First-principles data

| Formula | Case | Theory | Remark | Result |
|---|---|---|---|---|
| pre-reaction complex of the gas-phase insertion SiH(CH$_3$)$_3$ + SiHCl → CH$_3$SiH(CH$_3$)SiHClCH$_3$ | spin multiplicity 1 | ωB97M-V//ωB97X-D3(BJ) | not checked against measurements | H(298 K) − ΣH(free reactants, 298 K) -39.7 kJ/mol |
| the gas-phase ligand exchange SiCl2(CH2CH3)2 + Zn(C2H5)2 → SiCl(CH2CH3)3 + Zn(C2H5)Cl | - | ωB97M-V//ωB97X-D3(BJ) | not checked against measurements | enthalpy change from reactants to products at 298 K -68.0 kJ/mol; Gibbs free energy change for the reaction at 100 °C and 1 bar -65.8 kJ/mol; Gibbs free energy change for the reaction at 200 °C and 1 bar -65.3 kJ/mol; Gibbs free energy change for the reaction at 300 °C and 1 bar -64.8 kJ/mol; Gibbs free energy change for the reaction at 400 °C and 1 bar -64.3 kJ/mol |